First-principles data

KNa3Br4 in Pm-3m was studied in PBEsol, where its density equals 3.092 g/cm³, its mean distance to the nearest neighbour equals 3.062 Å, its lattice constant a equals 6.124 Å, its mean distance from Na to its 6 nearest neighbours equals 3.062 Å and its mean distance from K to its 6 nearest neighbours equals 3.062 Å.
AlBAs2 in R3m ((0001) plane strained biaxially by -2.25%) was studied in PBEsol on HSE06 bands+SOC, where its electron mobility at 300 K (mean over directions) equals 333.1 cm²/(V s), its electron mobility at 300 K (in the strained plane, on average) equals 265.2 cm²/(V s), its electron mobility at 300 K (normal to the strained plane) equals 468.9 cm²/(V s), its hole mobility at 300 K (mean over directions) equals 701.4 cm²/(V s), its hole mobility at 300 K (in the strained plane, on average) equals 961.6 cm²/(V s) and its hole mobility at 300 K (normal to the strained plane) equals 181.0 cm²/(V s).
Within LDA, InAlSb2 in P-4m2 is found to have a calculated smallest direct gap of 0.349 eV.
Within PBEsol, MgGeN2 in P3m1 (+0.8% biaxial strain in the (0001) plane) (remark: doubtful) is found to have a lattice thermal conductivity along the c axis at 300 K of 36.80 W/(m K).
Within PBEsol, Mg3S2 in R32 is found to have a volume of 20.6 Å³ per atom.
Within AM05, α-Ti in P63/mmc ((0001) biaxial strain, ε∥ = +1.6%, ε⊥ = 0) is found to have a resistivity times mean free path, ρλ (in the basal plane) of 12.13 10⁻¹⁶ Ω m², a resistivity times mean free path, ρλ (along c) of 10.40 10⁻¹⁶ Ω m², an energy relative to the unstrained cell of 6.819 meV/atom and a mean in-plane stress, positive in tension of 4.074 GPa.
MgCdSe2 in P3m1 (in the unit cell of MgZnSe2) was studied in PBEsol, where its mean electron effective mass equals 0.14 electron masses.
InAl2As2Sb in I-4m2 was studied in PBE, where its formation energy equals -0.28 eV per atom.